Calculated properties

| Compound | Space group | Case | Theory | Result | measured |
|---|---|---|---|---|---|
| HgSSeZn | R3m | - | r2SCAN meta-GGA | mass density 6.47 g cm⁻³; E_hull (compound itself excluded from the hull) 106 meV atom⁻¹; cohesive energy E_c 2.36 eV per atom | - |
| spinel O4Sc2Zn | - | temperature: 300 | Boltzmann equation in the hybrid HSE06 | mean phonon thermal conductivity at 300 K from Boltzmann transport with the HSE06 hybrid functional 15.17 W/(m·K); lowest directional lattice thermal conductivity at 300 K from the Boltzmann transport equation with HSE06 15.17 W/(m·K); lattice thermal conductivity anisotropy ratio κ_max/κ_min at 300 K (BTE, HSE06) 1.00; mean relative phonon linewidth at 300 K (BTE, HSE06) 1.67 %; proportion of lattice thermal conductivity due to interband phonon tunnelling at 300 K (Boltzmann transport, HSE06) 3.77 % | - |
| AlCHf2 MAX phase | P6_3/mmc | - | phonons alone in r2SCAN, at 300 K | r2SCAN electron mean free path at 300 K 11.5 nm | - |
| GeLiPr | P4/nmm | - | r2SCAN meta-GGA | volume per atom 22.3 A^3/atom | - |
| CaTe5Zn4 | I-4m2 | (116) face | r2SCAN+rVV10 | surface energy 0.46 J/m² | - |
| NiAs-type MgSe | - | - | r2SCAN meta-GGA | electronic dielectric permittivity ε_el (r2SCAN meta-GGA) 5.82 | MgSe (rock-salt, Fm-3m): electronic permittivity = 5.95 |
| In3Ir2Li3 | R3m | (01-12) face | r2SCAN+rVV10 | surface energy 1.15 J/m² | - |
| Al2Se2Te | I4_1md | - | r2SCAN+rVV10 | bulk modulus B_0 28 GPa | - |
| Au2Nd4O9 | Pbcn | no spin | r2SCAN meta-GGA | mass density 8.38 g cm⁻³ | - |
| Y6Se2S3 | C2/m | spin-orbit: if heavy | r2SCAN meta-GGA | r2SCAN electron-phonon resistivity at 300 K in the lowest-resistivity direction, including any SOC correction 43.00 μΩ cm; ratio of worst-direction to best-direction resistivity in r2SCAN, after any SOC correction 2.06; phonon contribution to the resistivity at 77 K from Ziman's formula with the r2SCAN functional and any spin-orbit coupling (SOC) correction 8.70 μΩ cm; temperature coefficient of resistivity (TCR) due to electron-phonon scattering at 300 K 0.360 % per K; electron transport relaxation time τ_tr at 300 K (Drude model, r2SCAN, incl. any SOC correction) 11.4 fs; Drude plasma frequency from r2SCAN, SOC-corrected where applicable 2.87 eV | - |
| Ag4LaSi2 | Cmmm | (151) face | r2SCAN meta-GGA | surface energy 1.11 J/m² | - |
| Nb5RhTa6 | Immm | (100) face | r2SCAN meta-GGA | surface energy 2.47 J/m² | - |